First-principles data

- C4H4O5²⁻ dissolved in water, singlet, protonated at alcohol O; ligand, in any protonation state: L-malate: B3LYP-D4/C-PCM with 12 explicit outer waters average hydrogen-bond number ⟨NHB⟩ (donor: solute, acceptor: outer waters) 0.0, mean number of hydrogen bonds donated to the solute by outer-shell water molecules 8.7